First-principles data

Crystal  Symmetry  Theory  Lightness (L*)  Colour parameter a*  b*  Colour coordinate C* (CIELAB)
ZrTi4Rh5  P4/mmm  r²SCAN  72  5  -2  6
Rh4HfSc2Y  R-3m  r²SCAN  71  7  11  13
Ti3Sn  Pmmn  r²SCAN  77  1  1  2
Pt7ScSr2P3  I-4m2  r²SCAN  78  -2  9  9
Ga3Co4Ge  P4/mmm  r²SCAN  73  0.00  3  3
Rh2Ca3As3  Cmcm  r²SCAN  71  0.00  13  13
Mo4NbTi  Cmmm  r²SCAN  81  0.00  -1  1
Ni7Sc3B2  R-3m  r²SCAN  81  0.00  8  8